Simulation summary

1. GaAs, Au interstitial defect, spin-polarized, total moment 1 μB at charge state 0 and 0 μB at charge state -1, not the lowest-energy structure but a metastable one at charge state -1: DFT-r2SCAN (remark: one charge is never the lowest (negative U); such barriers missed their lab check, and real ones can be far lower) classical electron capture barrier at charge 0 from the configuration coordinate diagram 0.05 eV, non-radiative electron-capture barrier by Marcus theory, starting from charge state 0 0.04 eV, classical h⁺ capture barrier (CCD curve crossing, q_initial = -1) 1.24 eV, nonradiative hole capture barrier in the Marcus approximation, charge state -1 before capture 0.23 eV
2. HfZrO4 (space group Pc), interstitial O, net spin 0 μB at charge 0 and 1 μB at charge -1: DD-r2SCAN (remark: a lower electronic state was found; one charge is never the lowest (negative U); from an extrapolated curve; such barriers missed their lab check, and real ones can be far lower) classical electron capture barrier at charge 0 from the configuration coordinate diagram 0.05 eV, non-radiative electron-capture barrier by Marcus theory, starting from charge state 0 0.01 eV